First-principles data

compound, space group, case, theory, remark, result
Zr2IrZn, P21/m, "(010) surface, 4.3 Å film", r2SCAN, -, work function Φ 4.04 eV
LuNiIn2, Cmcm, -, r2SCAN+rVV10, -, density of electronic states g(E) within roughly 0.4 eV on either side of the Fermi level 0.388 states/eV per atom
SnWMoS6, Cm, "sheet, 1 layer", r2SCAN+D3(BJ), -, ionization potential 6.02 eV
VNi2Zn, P4/mmm, "(110) slab, 3.6 Å film", LDA, -, work function Φ 4.74 eV
InGaSeTe, P6_3mc, "nanosheet, 1 layer", r2SCAN+rVV10, -, ΔE_f -0.47 eV atom⁻¹
CaMgLa2, P4/mmm, "(110) slab, 11.3 Å film", r2SCAN, -, mean NN distance 3.374 Å; film thickness (nucleus to nucleus) 8.947 Å; shortest interatomic distance 3.079 Å
Pb7Se6Te, P-1, "neutral Pb vacancy (site 4 of 4), 28-atom cell, from the pure elements", PET-OMAD-S (machine-learned potential), -, formation energy E_f 1.53 eV
FePt2Ga, I4/mmm, "(100) slab, 3.9 Å film", PBEsol+SOC, -, surface energy 1.98 J m-2
Ca3Pd2Sn3, C2/m, "(010) slab, 4.6 Å film", PBEsol, -, mean NN distance 2.799 Å; film thickness (nucleus to nucleus) 2.601 Å; shortest interatomic distance 2.648 Å
La2Co2Ge2N, C2/m, "(010) surface, 7.9 Å film", LDA, doubtful: it includes the strain energy of another functional's geometry, surface energy 1.64 J m-2
WC-type hafnium monosulfide, P-6m2, "(11-20) slab, 11.7 Å film", r2SCAN, -, mean NN distance 2.572 Å; film thickness (nucleus to nucleus) 10.43 Å; shortest interatomic distance 2.528 Å
Ca2PoTe, P4/mmm, -, HSE06, -, Hill shear modulus 23.80 GPa; VRH Young's modulus 58.81 GPa; mixing energy relative to CaPo and CaTe in the Fm-3m structure 5.382 meV/atom; Voigt-Reuss-Hill Poisson ratio ν_VRH 0.236; longitudinal wave velocity of the polycrystalline aggregate 3.662 km s⁻¹; polycrystalline shear wave velocity 2.154 km s⁻¹
IrB3, P6_3/mmc, "neutral vacancy on the B sublattice (6-fold site), 32-atom cell, Ir-rich", MACE-MPA-0 (machine-learned potential), -, formation energy E_f 0.97 eV
open-framework elemental silicon (Si24), -, "substitutional Be atom (site 2 of 3), 4.17% Be", revTPSS, -, calculated HOMO-LUMO energy gap ΔE_HL 0.000 eV
In4Al4As5PSb2, P1, -, SevenNet-l3i5+D3(BJ) (machine-learned potential), -, mean atomic volume 26.6 Å³ per atom
TiAs2-type hafnium diantimonide, -, "(010) slab, 3.7 Å film", HSE06, -, density of electronic states g(E) within roughly 0.2 eV on either side of the Fermi level 0.520 states/eV per atom